Computed values

r²SCAN predicts that Al2Si2B2O5N2(PO4)(OH) (P1) has a net moment of 0.0 μB/atom.

r²SCAN gives LiCa₇Mg₁₆F₄₈ (C2) (remark: the magnetic order is undecided) a net moment of 0.0 μB/atom.